Calculated properties

Q: What does TASK give for oxygen-vacancy–fluorine complex near the interface of an amorphous La2O3 film on amorphous SiO2 (at a depth of 0.5 Å in amorphous La2O3 from interface 1) (remark: one site in one model; a metastable level in HSE06; includes a wider rearrangement of the stack; the same calculation in HSE06 missed its lab check)?
A: The +1/0 trap level above the valence band edge of amorphous La2O3 is 4.41 eV and the 0/-1 trap level above the valence band edge of amorphous La2O3 is 2.18 eV.